First-principles data

| compound | case | theory | remark | conduction band minimum below the vacuum level [eV] |
|---|---|---|---|---|
| ordered In0.5Ga0.5S | 2D form, ε_biax = +3% in plane | PBEsol+SOC | doubtful | 4.87 |
| CdTeMoO6 | 2D form, uniaxially strained in-plane by +1.5%, normal to a shortest lattice vector | DFT (LDA) | - | 5.15 |
| PbSe | sheet | DFT (r2SCAN) | - | 2.94 |
| BiSbSe3 | sheet | DFT-PBE | doubtful | 4.96 |
| ordered MgI1.25Br0.75 | 2D form, ε_biax = +1.5% in plane | DFT-PBEsol | - | 2.83 |
| B2PN | 2D form, ε_biax = +1.5% in plane | HSE03 | - | 2.93 |
| ScBiSb2Te6 | 2D form, ε_biax = +1.5% in plane | DFT (r2SCAN) | doubtful | 4.02 |
| Sb2O3 | sheet | DFT-PBEsol | - | 2.22 |
| cadmium iodide (CdI2) | 2D form, ε_biax = -0.8% in plane | DFT-PBEsol | - | 3.84 |
| lithium tetrachloroaluminate (LiAlCl4) | 2D form | hybrid DFT (HSE06) | - | 2.62 |
| SnSe2 | sheet | DFT (LDA) | - | 5.38 |
| Zr2P2ClBr | 2D form, ε_biax = +2% in plane | hybrid DFT (HSE06) | doubtful: the step to a band edge, which was taken from another method's bands, may not hold here | 3.63 |
| Sn4S5Se3 | sheet, +0.5% uniaxial strain in its plane, at right angles to a shortest lattice vector | PW91 | doubtful | 5.13 |
| BiSb5Te9 | sheet | PBE+D3 | - | 4.40 |
| germanium selenide (GeSe) | 2D form | HSEsol | - | 3.29 |
| Hf2Sn2TeS3Se4 | 2D form | DFT-PBE | - | 5.72 |
| CdSiCl6 | 2D form | DFT-PBE | - | 3.86 |
| In2Sb2S3Te3 | 2D form | DFT-PBEsol | - | 4.76 |
| ordered SnS0.5Se0.5 | 2D form | DFT-PBE | - | 3.29 |
| Bi2Se3 | sheet | DFT-PBEsol | - | 5.10 |
| TiSnS4 | sheet, +1.5% biaxial strain in its plane | revPBE | - | 6.24 |
| ordered Hf0.75Zr0.25Se2 | 2D form, uniaxial Δa/a0 = +6%, with a the shortest lattice vector | DFT-PBE | - | 4.99 |
| Sb2Se2Te | 2D form | DFT (r2SCAN) | doubtful | 4.78 |
| ordered As2S0.5Se2.5 | 2D form | DFT-PBEsol | - | 4.60 |
| NiClI | sheet | PBE+U | doubtful | 3.58 |
| BiSbS3 | 2D form | DFT (LDA) | doubtful | 5.27 |
| antimony telluride (Sb2Te3) | 2D form | PBEsol+D3(BJ) | - | 4.28 |
| ordered SnSe0.5Te0.5 | 2D form, ε_biax = +3% in plane | HSE06@PBE | - | 3.47 |
| Mg3Pb2SiCl18 | 2D form | PBEsol+D3(BJ) | - | 6.25 |
| SnPtSSe3 | sheet | DFT-PBE | doubtful | 4.60 |
| tungsten diselenide (WSe2) | 2D form | DFT (r2SCAN) | - | 3.69 |
| ZrSSe | 2D form | DFT-PBEsol | - | 5.25 |